- amorphous Ta2O5 with 4.7 OH per nm², C atom (in C3H8AlO2; bonded to H, O and 2 C) of the adsorbed product of the step O-AlMe(OiPr)* + H2O → O-Al(OH)(OiPr)* + CH4 (earlier: AlMe2(OiPr) monomer binds at O-H and loses Me as CH4), coverage 0.79 per nm²: r2SCAN+rVV10 (remark: one small patch, and a learned potential made the glass; the surface is metastable, as it has a lower form; the product may have lower forms) carbon–hydrogen bond length 1.10 Å, carbon–oxygen bond length 1.43 Å, C–C bond length 1.52 Å, Δz above the uppermost heavy atom of the adsorbate-free surface 1.7 Å